Relaxed structures from a DFT study of interstitial O near the interface of orthorhombic Hf0.5Zr0.5O2(100) on amorphous SiO2

They can include metastable forms and reference structures, such as a clean host or a free molecule. Learned potentials proposed many of the starting structures, and made any amorphous part.

A periodic cell (Hf25O175Si37Zr25), relaxed in r2SCAN:
262
Lattice="11.3069 0 0 0.0483 11.343 0 0 0 25.8547" pbc="T T T"
O 0.584 1.187 0
O 6.66 1.088 0.13
O 2.883 6.008 0.147
O 9.702 8.006 0.057
O 11.251 10.206 0.114
O 9.188 1.358 0.176
O 4.971 7.645 0.225
O 0.401 6.824 0.272
O 7.279 8.855 0.258
O 4.827 4.087 0.433
O 2.489 10.931 0.379
Zr 2.436 1.856 0.947
Zr 9.105 4.168 0.855
Hf 1.093 4.99 0.933
Hf 3.596 9.307 1.061
Zr 6.847 10.735 1.243
Zr 4.648 5.832 1.29
Zr 11.335 8.547 1.266
Hf 5.92 2.77 1.377
Hf 8.23 7.408 1.419
Hf 10.549 0.496 1.534
O 4.246 1.58 1.792
O 10.891 3.687 1.79
O 6.608 6.166 1.831
O 8.802 10.7 1.798
O 1.917 8.456 1.897
O 7.729 3.326 2.423
O 2.014 3.43 2.428
O 5.362 10.096 2.399
O 0.996 1.071 2.509
O 8.908 5.638 2.575
O 9.91 7.932 2.597
O 6.503 1.039 2.739
O 3.215 5.592 2.668
O 4.203 7.915 2.661
O 11.064 10.211 2.751
O 0.699 6.17 2.901
O 5.306 4.027 3.024
O 7.497 8.62 3.004
O 9.807 1.611 3.091
O 3.047 10.697 3.065
Zr 4.617 0.514 3.63
Zr 0.262 2.862 3.601
Zr 7.085 5.121 3.642
Zr 2.463 7.342 3.632
Zr 9.256 9.686 3.766
Hf 7.965 1.832 4.018
Hf 3.441 4.083 4.023
Hf 10.313 6.306 4.018
Hf 5.668 8.596 3.973
Hf 1.302 10.883 4.031
O 3.498 1.99 4.457
O 10.342 4.243 4.503
O 5.837 6.532 4.471
O 1.267 8.792 4.517
O 8.098 11.117 4.534
O 0.514 1.296 5.049
O 5.083 10.345 5.046
O 7.309 3.566 5.063
O 2.769 5.821 5.13
O 9.588 8.088 5.085
O 1.686 3.57 5.226
O 8.486 5.833 5.224
O 6.19 1.31 5.33
O 3.958 8.089 5.269
O 10.729 10.383 5.299
O 4.687 4.254 5.725
O 0.201 6.522 5.718
O 6.989 8.827 5.684
O 2.492 11.093 5.748
O 9.182 2.022 5.755
Zr 2.317 1.826 6.298
Zr 9.121 4.09 6.306
Zr 4.592 6.35 6.29
Zr 0.093 8.632 6.292
Zr 6.867 10.909 6.301
Hf 10.384 0.644 6.622
Hf 8.139 7.432 6.604
Hf 3.676 9.687 6.631
Hf 5.872 2.888 6.669
Hf 1.381 5.145 6.663
O 6.447 6.235 7.111
O 1.949 8.566 7.14
O 4.154 1.742 7.189
O 10.967 3.98 7.163
O 8.695 10.844 7.18
O 0.845 1.139 7.617
O 7.64 3.444 7.727
O 3.163 5.668 7.709
O 9.907 7.964 7.659
O 5.425 10.245 7.677
O 11.053 10.228 7.845
O 2.012 3.404 7.938
O 8.797 5.699 7.851
O 4.301 7.991 7.874
O 6.545 1.172 7.986
O 0.767 6.279 8.349
O 7.528 8.568 8.339
O 9.778 1.766 8.43
O 5.252 3.963 8.429
O 3.083 10.819 8.395
Zr 6.955 5.236 8.924
Zr 2.523 7.451 8.894
Zr 9.23 9.757 8.902
Zr 4.762 0.657 8.979
Zr 0.191 2.904 8.962
Hf 10.224 6.443 9.191
Hf 1.233 10.843 9.159
Hf 5.718 8.724 9.305
Hf 7.947 1.946 9.363
Hf 3.436 4.064 9.356
O 5.707 6.626 9.692
O 1.22 8.784 9.659
O 10.313 4.375 9.82
O 3.538 1.989 9.991
O 8.292 11.296 9.978
O 0.636 1.231 10.127
O 9.618 8.177 10.248
O 2.74 5.848 10.274
O 5.17 10.483 10.274
O 7.31 3.723 10.424
O 8.421 6.003 10.411
O 10.724 10.404 10.379
O 6.198 1.477 10.647
O 1.607 3.572 10.622
O 3.905 8.228 10.561
O 11.324 6.571 11.025
O 7.038 8.973 10.954
O 4.668 4.318 11.061
O 2.269 10.855 11.14
O 9.179 2.23 11.155
Zr 2.192 1.578 11.522
Zr 9.055 4.307 11.506
Zr 4.47 6.429 11.467
Zr 0.153 8.693 11.462
Hf 10.019 0.441 11.685
Zr 6.76 10.984 11.702
Hf 8.256 7.586 11.849
Hf 1.252 5.297 11.864
Hf 5.919 3.069 12.123
O 6.403 6.409 12.171
O 1.847 8.251 12.309
Hf 3.368 9.533 12.332
O 10.882 4.026 12.514
O 0.288 1.512 12.633
O 8.488 11.14 12.608
O 3.019 5.848 12.857
O 9.908 8.215 12.895
O 3.492 1.02 12.967
O 8.797 5.838 13.008
O 10.998 10.363 12.963
O 5.183 10.412 13.113
O 6.101 1.295 13.164
O 1.917 3.328 13.243
O 7.465 3.837 13.238
O 4.634 7.778 13.205
Si 0.306 2.914 13.414
O 7.31 8.326 13.541
O 4.555 3.462 13.591
Si 6.127 7.276 13.587
Si 4.804 0.529 13.799
O 0.804 5.89 13.787
Si 10.347 9.313 14.031
Si 7.828 5.179 14.157
O 2.709 9.897 14.195
Si 2.279 6.165 14.344
Si 3.173 3.555 14.376
O 6.511 6.059 14.634
O 0.309 8.75 14.842
O 11.1 2.752 14.884
O 9.201 9.623 15.129
O 2.894 4.921 15.188
O 2.537 7.481 15.223
Si 1.877 8.969 15.209
O 4.735 0.684 15.423
O 2.833 2.376 15.438
O 8.712 4.976 15.489
O 0.349 0.316 15.975
Si 11.08 1.804 16.189
Si 4.049 1.847 16.355
O 9.509 1.646 16.533
O 5.019 3.151 16.548
O 9.512 7.358 16.451
Si 9.202 8.95 16.618
Si 9.406 5.77 16.732
O 1.774 9.592 16.725
O 10.801 5.022 17.084
Si 0.519 10.525 17.157
O 0.549 2.644 17.333
O 7.459 3.044 17.343
O 7.765 9.139 17.396
O 10.428 9.699 17.393
O 3.553 1.434 17.844
Si 8.696 2.154 17.826
Si 5.997 3.537 17.778
Si 11.07 3.808 18.14
O 8.594 5.55 18.094
O 6.05 5.109 18.185
O 0.72 0.041 18.513
O 8.136 0.856 18.591
O 9.716 3.075 18.7
Si 7.049 8.895 18.859
Si 7.305 5.788 18.999
O 5.509 2.659 19.05
O 5.437 9.043 19.141
Si 4.144 1.827 19.318
O 7.279 7.362 19.265
O 0.634 4.32 19.373
O 1.263 6.902 19.675
Si 8.408 0.032 19.947
O 7.756 9.928 19.881
O 0.566 9.38 20.018
Si 0.265 10.949 19.989
O 4.475 0.445 20.055
O 10.014 11.193 20.187
O 3.248 2.671 20.392
O 7.464 5.062 20.426
Si 1.144 5.446 20.379
O 3.087 8.722 20.394
Si 1.549 8.244 20.543
Si 4.692 8.791 20.582
O 2.618 5.116 20.922
O 7.842 0.916 21.148
O 0.932 0.435 21.157
O 5.063 4.366 21.191
O 5.206 7.451 21.34
Si 3.549 3.916 21.423
Si 4.572 0.142 21.647
Si 6.564 4.628 21.691
O 0.17 5.558 21.673
O 5.084 9.948 21.659
O 1.073 7.982 22.074
Si 7.105 1.671 22.33
O 7.201 3.272 22.27
O 3.182 0.308 22.394
O 5.574 1.178 22.367
Si 1.627 0.626 22.586
O 6.494 5.775 22.833
Si 0.459 6.671 22.823
Si 5.473 7.035 22.887
O 3.347 3.677 23.018
O 1.373 2.119 23.156
O 4.098 6.69 23.647
O 7.847 1.278 23.703
O 10.411 6.858 23.677
O 6.191 8.226 23.742
O 1.153 10.915 23.712
O 1.625 6.245 23.839
Si 2.485 2.852 24.121
Si 2.837 6.961 24.661
O 3.296 1.74 24.952
Si 7.854 1.91 25.162
O 9.632 2.551 25.218
O 2.696 8.49 25.165
Si 10.209 6.512 25.261
Si 5.903 8.677 25.251
Si 1.153 11.073 25.303
O 1.845 3.588 25.472
O 10.706 4.883 25.508
O 5.222 10.101 25.621
O 7.369 3.368 25.706
O 8.635 5.938 25.771

A periodic cell (Hf25O175Si37Zr25, charge -1, net moment 1 μB), relaxed in r2SCAN:
262
Lattice="11.3069 0 0 0.0483 11.343 0 0 0 25.8547" pbc="T T T"
O 6.461 1.21 0.006
O 2.89 6.017 0.134
O 9.722 8.014 0.094
O 11.26 10.146 0.117
O 4.987 7.662 0.23
O 8.775 0.765 0.317
O 0.423 6.832 0.267
O 7.291 8.881 0.27
O 4.829 4.128 0.392
O 2.479 10.932 0.385
Zr 9.095 4.188 0.859
Hf 1.099 5.003 0.942
Zr 2.397 1.828 0.955
Hf 3.638 9.339 1.067
Zr 6.932 10.885 1.099
Hf 5.922 2.797 1.311
Zr 4.653 5.845 1.286
Zr 0.047 8.525 1.319
Hf 8.236 7.44 1.442
Hf 10.415 0.418 1.476
O 4.226 1.611 1.79
O 10.902 3.739 1.815
O 6.615 6.154 1.812
O 1.955 8.468 1.896
O 8.774 10.404 1.937
O 2.015 3.417 2.436
O 7.715 3.357 2.439
O 5.487 10.114 2.36
O 0.958 1.062 2.481
O 3.195 5.597 2.649
O 8.91 5.643 2.587
O 9.939 7.902 2.64
O 6.549 1.065 2.666
O 4.226 7.931 2.661
O 11.063 10.209 2.761
O 0.71 6.198 2.903
O 9.766 1.595 3.03
O 5.288 4.057 3.01
O 3.086 10.695 3.035
O 7.522 8.411 3.148
Zr 4.664 0.516 3.571
Zr 0.255 2.834 3.561
Zr 7.083 5.139 3.625
Zr 2.479 7.347 3.626
Zr 9.235 9.646 3.808
Hf 7.958 1.849 4.002
Hf 3.443 4.072 3.998
Hf 10.317 6.29 4.021
Hf 5.684 8.604 3.96
Hf 1.307 10.886 3.987
O 3.507 1.967 4.445
O 10.342 4.222 4.508
O 5.802 6.517 4.485
O 1.274 8.79 4.51
O 8.089 11.126 4.545
O 0.509 1.277 5.029
O 5.088 10.355 5.035
O 7.304 3.574 5.069
O 2.778 5.812 5.121
O 9.61 8.048 5.128
O 1.687 3.554 5.221
O 8.483 5.824 5.233
O 6.182 1.323 5.294
O 3.957 8.095 5.268
O 10.733 10.367 5.304
O 9.186 2.017 5.743
O 4.674 4.239 5.729
O 0.222 6.508 5.724
O 6.994 8.838 5.72
O 2.482 11.077 5.736
Zr 2.327 1.809 6.267
Zr 9.125 4.085 6.292
Zr 4.597 6.346 6.27
Zr 0.106 8.623 6.284
Zr 6.869 10.92 6.284
Hf 10.389 0.634 6.604
Hf 8.146 7.427 6.606
Hf 3.684 9.688 6.614
Hf 5.874 2.891 6.652
Hf 1.394 5.128 6.651
O 6.448 6.229 7.117
O 1.959 8.563 7.143
O 4.159 1.732 7.181
O 10.972 3.977 7.166
O 8.697 10.839 7.185
O 0.844 1.137 7.603
O 7.642 3.442 7.729
O 3.167 5.661 7.709
O 9.916 7.964 7.676
O 5.428 10.245 7.674
O 11.06 10.223 7.843
O 2.02 3.393 7.938
O 8.804 5.696 7.855
O 4.306 7.99 7.874
O 6.552 1.171 7.972
O 9.78 1.762 8.427
O 5.256 3.957 8.43
O 0.774 6.271 8.351
O 7.537 8.557 8.36
O 3.086 10.822 8.391
Zr 0.194 2.9 8.947
Zr 6.958 5.236 8.915
Zr 2.526 7.446 8.882
Zr 9.237 9.754 8.893
Zr 4.764 0.656 8.963
Hf 1.236 10.842 9.146
Hf 10.231 6.443 9.187
Hf 3.438 4.065 9.344
Hf 5.719 8.724 9.296
Hf 7.95 1.948 9.351
O 5.707 6.624 9.696
O 1.226 8.782 9.662
O 10.319 4.373 9.822
O 3.544 1.987 9.99
O 8.297 11.296 9.983
O 0.645 1.228 10.118
O 2.744 5.846 10.274
O 9.622 8.178 10.258
O 5.176 10.484 10.268
O 7.313 3.723 10.425
O 8.423 6.003 10.411
O 10.729 10.404 10.375
O 6.202 1.479 10.64
O 1.61 3.57 10.623
O 3.907 8.23 10.567
O 11.329 6.572 11.027
O 7.031 8.972 10.967
O 4.67 4.317 11.062
O 2.274 10.854 11.14
O 9.181 2.231 11.151
Zr 2.195 1.578 11.511
Zr 9.06 4.307 11.498
Zr 4.475 6.429 11.462
Zr 0.154 8.694 11.456
Hf 10.012 0.441 11.675
Zr 6.76 10.986 11.693
Hf 8.257 7.585 11.845
Hf 1.256 5.294 11.857
Hf 5.922 3.07 12.111
O 6.406 6.404 12.172
O 1.845 8.255 12.318
Hf 3.369 9.531 12.325
O 10.884 4.026 12.515
O 0.286 1.512 12.627
O 8.487 11.143 12.611
O 3.019 5.85 12.855
O 9.909 8.215 12.898
O 3.488 1.024 12.97
O 8.8 5.837 13.008
O 10.996 10.366 12.96
O 5.179 10.413 13.11
O 6.1 1.296 13.158
O 1.917 3.326 13.246
O 7.467 3.833 13.24
O 4.637 7.774 13.21
Si 0.306 2.911 13.409
O 4.558 3.461 13.591
Si 6.13 7.271 13.587
O 7.315 8.318 13.551
Si 4.802 0.532 13.793
O 0.804 5.889 13.785
Si 10.345 9.318 14.027
Si 7.83 5.177 14.153
O 2.712 9.898 14.198
Si 2.278 6.167 14.34
Si 3.175 3.556 14.375
O 6.511 6.052 14.635
O 0.305 8.76 14.847
O 11.098 2.753 14.881
O 9.199 9.633 15.126
O 2.896 4.923 15.185
O 2.529 7.482 15.226
Si 1.875 8.974 15.207
O 4.738 0.688 15.421
O 2.837 2.382 15.445
O 8.714 4.982 15.489
O 0.35 0.328 15.978
Si 11.08 1.816 16.193
Si 4.055 1.849 16.356
O 9.511 1.654 16.545
O 5.027 3.153 16.543
O 9.503 7.37 16.454
Si 9.196 8.963 16.616
Si 9.401 5.781 16.731
O 1.77 9.6 16.725
O 10.798 5.039 17.088
Si 0.516 10.535 17.158
O 0.548 2.662 17.333
O 7.462 3.055 17.348
O 7.759 9.158 17.395
O 10.424 9.711 17.39
O 3.57 1.437 17.85
Si 8.696 2.165 17.838
Si 5.998 3.551 17.773
Si 11.069 3.825 18.145
O 8.589 5.56 18.094
O 6.046 5.128 18.165
O 0.711 0.058 18.512
O 8.134 0.873 18.607
O 9.717 3.09 18.706
Si 7.045 8.913 18.861
Si 7.295 5.801 18.992
O 5.508 2.688 19.052
O 5.435 9.063 19.15
Si 4.154 1.841 19.328
O 7.273 7.377 19.252
O 0.627 4.339 19.38
O 1.277 6.911 19.679
O 7.759 9.937 19.883
Si 8.402 0.047 19.967
O 0.568 9.384 19.985
Si 0.261 10.954 19.989
O 4.505 0.47 20.074
O 10.012 11.2 20.192
O 3.245 2.681 20.39
O 7.442 5.072 20.415
Si 1.141 5.46 20.392
O 3.089 8.738 20.405
Si 1.548 8.259 20.543
Si 4.695 8.811 20.597
O 2.61 5.118 20.935
O 0.934 0.418 21.164
O 7.828 0.918 21.165
O 5.051 4.372 21.211
O 5.217 7.471 21.345
Si 3.539 3.917 21.44
Si 4.585 0.166 21.671
Si 6.559 4.632 21.693
O 0.162 5.589 21.678
O 5.086 9.966 21.671
O 1.049 8.015 22.066
O 7.207 3.281 22.254
O 3.181 0.33 22.39
O 5.584 1.19 22.402
Si 7.122 1.681 22.376
Si 1.623 0.621 22.599
O 6.505 5.786 22.826
Si 0.454 6.703 22.832
Si 5.487 7.049 22.895
O 3.321 3.669 23.029
O 1.345 2.117 23.151
O 4.111 6.701 23.644
O 7.894 1.309 23.716
O 10.412 6.887 23.691
O 1.161 10.9 23.716
O 1.639 6.282 23.822
O 6.213 8.23 23.751
Si 2.453 2.843 24.131
Si 2.85 6.983 24.663
O 3.245 1.715 24.949
Si 7.974 1.875 25.225
O 2.727 8.512 25.162
O 9.586 2.576 25.287
Si 10.211 6.53 25.278
Si 5.923 8.692 25.261
Si 1.135 11.049 25.313
O 1.824 3.581 25.483
O 10.711 4.904 25.514
O 5.237 10.122 25.591
O 7.409 3.37 25.737
O 8.636 5.965 25.777
O 0.522 1.146 25.851

A periodic cell (Hf25O175Si37Zr25, charge -1, net moment 1 μB), relaxed in r2SCAN:
262
Lattice="11.3069 0 0 0.0483 11.343 0 0 0 25.8547" pbc="T T T"
O 9.703 8.029 0.02
O 6.709 1.161 0.129
O 11.151 10.31 0.054
O 2.88 6.033 0.151
O 4.951 7.653 0.224
O 0.405 6.866 0.301
O 7.265 8.863 0.278
O 9.163 1.778 0.406
O 2.414 10.929 0.367
O 4.719 4.058 0.491
Zr 9.158 4.067 0.767
Zr 2.419 1.876 0.947
Hf 1.13 5.03 0.98
Hf 3.572 9.328 1.049
Zr 11.308 8.647 1.205
Zr 6.837 10.804 1.179
Zr 4.644 5.828 1.292
Hf 5.915 2.767 1.387
Hf 8.248 7.395 1.401
Hf 10.432 0.622 1.457
O 4.231 1.545 1.771
O 10.92 3.656 1.798
O 6.599 6.178 1.82
O 8.773 10.7 1.777
O 1.885 8.463 1.879
O 2.037 3.434 2.449
O 5.372 10.105 2.369
O 0.955 1.101 2.466
O 7.72 3.338 2.457
O 8.905 5.65 2.583
O 9.943 7.945 2.564
O 6.484 1.054 2.744
O 3.198 5.61 2.66
O 4.181 7.941 2.654
O 11.037 10.258 2.706
O 0.705 6.128 2.925
O 5.298 4.05 3.04
O 7.518 8.574 3.033
O 3.024 10.701 3.032
O 9.803 1.606 3.158
Zr 4.599 0.507 3.606
Zr 0.258 2.87 3.599
Zr 7.099 5.124 3.616
Zr 2.446 7.361 3.617
Zr 9.253 9.704 3.72
Hf 5.675 8.597 3.943
Hf 7.953 1.847 4.015
Hf 3.44 4.094 4.014
Hf 10.301 6.316 3.998
Hf 1.262 10.907 3.978
O 3.5 1.996 4.452
O 10.332 4.251 4.515
O 5.82 6.535 4.466
O 1.246 8.807 4.497
O 8.082 11.112 4.527
O 0.519 1.301 5.04
O 5.081 10.346 5.025
O 7.299 3.583 5.081
O 2.763 5.833 5.123
O 9.582 8.104 5.068
O 1.686 3.574 5.237
O 8.481 5.846 5.226
O 6.186 1.318 5.34
O 3.945 8.1 5.257
O 10.719 10.399 5.278
O 4.673 4.26 5.739
O 0.193 6.533 5.72
O 6.964 8.825 5.696
O 2.487 11.096 5.718
O 9.166 2.033 5.776
Zr 2.318 1.822 6.28
Zr 9.117 4.102 6.297
Zr 4.592 6.36 6.266
Zr 0.083 8.644 6.264
Zr 6.863 10.91 6.283
Hf 10.379 0.651 6.604
Hf 8.135 7.441 6.586
Hf 3.667 9.695 6.604
Hf 5.873 2.899 6.661
Hf 1.377 5.153 6.651
O 6.442 6.243 7.114
O 1.94 8.574 7.13
O 4.15 1.75 7.19
O 10.963 3.989 7.17
O 8.69 10.851 7.179
O 0.836 1.147 7.605
O 7.637 3.453 7.739
O 3.157 5.676 7.703
O 9.901 7.975 7.652
O 5.412 10.256 7.664
O 11.049 10.235 7.832
O 2.008 3.409 7.944
O 8.793 5.709 7.851
O 4.294 8.001 7.867
O 6.543 1.178 7.991
O 7.524 8.58 8.343
O 9.776 1.767 8.44
O 5.25 3.971 8.437
O 0.762 6.284 8.35
O 3.074 10.831 8.382
Zr 6.951 5.245 8.916
Zr 2.517 7.456 8.876
Zr 9.229 9.763 8.887
Zr 4.754 0.664 8.963
Zr 0.186 2.909 8.952
Hf 1.227 10.85 9.142
Hf 10.22 6.451 9.182
Hf 3.431 4.073 9.345
Hf 5.711 8.732 9.29
Hf 7.942 1.956 9.356
O 5.7 6.635 9.693
O 1.216 8.79 9.655
O 10.311 4.382 9.826
O 3.539 1.996 9.995
O 8.295 11.302 9.989
O 0.646 1.236 10.116
O 9.613 8.184 10.246
O 2.734 5.854 10.27
O 5.168 10.489 10.264
O 7.305 3.731 10.429
O 8.417 6.009 10.412
O 10.723 10.411 10.372
O 6.196 1.484 10.647
O 1.604 3.576 10.633
O 3.898 8.236 10.56
O 11.32 6.577 11.025
O 7.026 8.975 10.959
O 4.662 4.324 11.065
O 2.268 10.858 11.134
O 9.171 2.236 11.161
Zr 2.189 1.581 11.514
Zr 9.051 4.311 11.503
Zr 4.466 6.434 11.459
Zr 0.148 8.699 11.452
Hf 9.998 0.44 11.677
Zr 6.753 10.989 11.693
Hf 8.249 7.589 11.843
Hf 1.243 5.298 11.858
Hf 5.913 3.073 12.113
O 6.399 6.405 12.17
O 1.839 8.258 12.31
Hf 3.364 9.536 12.317
O 10.875 4.025 12.522
O 0.278 1.509 12.619
O 8.476 11.142 12.617
O 3.013 5.844 12.851
O 9.904 8.21 12.892
O 3.479 1.018 12.975
O 8.791 5.838 13.015
O 10.983 10.363 12.963
O 5.175 10.413 13.106
O 6.092 1.297 13.16
O 7.456 3.835 13.242
O 4.63 7.774 13.204
O 1.905 3.314 13.263
Si 0.292 2.902 13.412
O 7.306 8.321 13.545
O 4.547 3.455 13.594
Si 6.122 7.272 13.584
Si 4.797 0.529 13.795
O 0.799 5.887 13.788
Si 10.343 9.306 14.029
Si 7.82 5.176 14.158
O 2.712 9.894 14.191
Si 2.277 6.158 14.338
Si 3.168 3.545 14.384
O 6.505 6.056 14.635
O 0.31 8.748 14.838
O 11.065 2.717 14.876
O 9.201 9.595 15.139
O 2.89 4.916 15.188
O 2.538 7.473 15.217
Si 1.881 8.962 15.197
O 4.741 0.681 15.423
O 2.845 2.377 15.464
O 8.695 4.964 15.499
O 0.347 0.288 15.959
Si 11.072 1.773 16.184
Si 4.066 1.839 16.37
O 9.524 7.327 16.465
O 9.512 1.592 16.565
O 5.041 3.139 16.57
Si 9.212 8.918 16.627
Si 9.408 5.739 16.742
O 1.782 9.578 16.72
O 10.805 4.986 17.075
Si 0.524 10.506 17.149
O 0.556 2.617 17.315
O 7.482 3.013 17.362
O 7.78 9.097 17.417
O 10.44 9.671 17.395
Si 6.023 3.512 17.801
O 3.586 1.41 17.861
Si 8.71 2.118 17.86
Si 11.085 3.778 18.136
O 8.62 5.513 18.119
O 6.083 5.081 18.221
O 0.721 0.038 18.494
O 8.142 0.841 18.65
O 9.742 3.042 18.714
Si 7.075 8.847 18.885
Si 7.341 5.744 19.044
O 5.541 2.628 19.068
O 5.461 8.979 19.16
Si 4.18 1.794 19.341
O 7.327 7.321 19.304
O 0.657 4.29 19.362
O 1.253 6.868 19.673
O 7.769 9.889 19.901
O 0.648 9.383 20.002
Si 0.297 10.942 19.98
Si 8.478 11.331 19.989
O 4.524 0.416 20.078
O 10.04 11.125 20.181
O 3.28 2.641 20.408
Si 1.158 5.411 20.381
O 3.119 8.62 20.404
O 7.5 5.006 20.465
Si 1.564 8.203 20.545
Si 4.718 8.72 20.604
O 2.637 5.087 20.91
O 0.944 0.466 21.13
O 7.894 0.833 21.223
O 5.087 4.352 21.185
Si 3.577 3.898 21.431
O 5.263 7.395 21.36
Si 4.591 0.09 21.671
Si 6.586 4.557 21.725
O 0.19 5.517 21.678
O 5.069 9.887 21.675
O 1.048 7.955 22.061
O 7.17 3.173 22.278
O 3.182 0.289 22.375
O 5.614 1.066 22.428
Si 7.146 1.571 22.42
Si 1.637 0.654 22.567
Si 0.464 6.638 22.828
O 6.51 5.706 22.868
Si 5.508 6.984 22.915
O 3.386 3.676 23.029
O 1.398 2.156 23.123
O 4.115 6.673 23.654
O 10.427 6.818 23.688
O 1.127 10.958 23.685
O 7.88 1.177 23.792
O 1.649 6.239 23.829
O 6.223 8.18 23.765
Si 2.5 2.865 24.13
O 8.947 3.395 24.514
Si 2.848 6.969 24.659
O 3.272 1.713 24.939
O 2.692 8.502 25.139
Si 7.956 2.07 25.154
Si 10.238 6.505 25.285
Si 5.901 8.673 25.26
Si 1.097 11.142 25.277
O 1.881 3.61 25.482
O 10.794 4.89 25.564
O 5.21 10.106 25.585
O 0.56 1.268 25.802
O 7.221 3.463 25.76
O 8.69 5.93 25.79
